GdYSi4 (I-4m2), +3.38% shear strain between [001] and [100]
functional: r2SCAN+rVV10
total magnetic moment per atom: 1.16 μ_B/atom

Fe2Pt3Pd3 (P4mm), same cell size and shape as Fe2Pt3Ni3
functional: PBEsol
total magnetic moment per atom: 1.00 μ_B/atom

Eu2Os3B5 (C2)
functional: PBE+U
total magnetic moment per atom: 1.40 μ_B/atom

HfV3O8 (Pm)
functional: PBE0
total magnetic moment per atom: 0.25 μ_B/atom

Mg2VO4 (Fd-3m), spins ferromagnetic
functional: PBEsol
total magnetic moment per atom: 0.14 μ_B/atom

FeZnSSe (Cm), on the lattice of MnZnSSe
functional: PBEsol
total magnetic moment per atom: 0.00 μ_B/atom

Mg2FeIrO6 (P2_1/c)
functional: PBE+U
total magnetic moment per atom: 0.30 μ_B/atom

Na2ZnV2O7 (P-421m)
functional: r2SCAN
total magnetic moment per atom: 0.00 μ_B/atom

TaMnFe (Amm2)
functional: PBEsol
total magnetic moment per atom: 0.02 μ_B/atom

Mn2ZnAl (P4/mmm), [001] axis strained uniaxially by -0.8%
functional: PBEsol
total magnetic moment per atom: 1.25 μ_B/atom

VSnSe4 (P2/m), [010] axis strained uniaxially by -4.5%
functional: LDA
total magnetic moment per atom: 0.00 μ_B/atom

FeCo2Sn3 (Cmmm), [100] axis strained uniaxially by +0.5%
functional: PBE
total magnetic moment per atom: 0.27 μ_B/atom